[r²SCAN] aluminum nitride (AlN) [#186], ordered alloy formed by replacing 1 out of every 6 Al atoms with Ga, wurtzite structure, neutral Al5GaN6 cell of symmetry P31m: average lattice constant a (per host unit cell) = 3.117 Å, mean cell parameter c, normalised to the host cell = 5.018 Å, volume difference from the pure host crystal per gallium atom = 2.1 Å3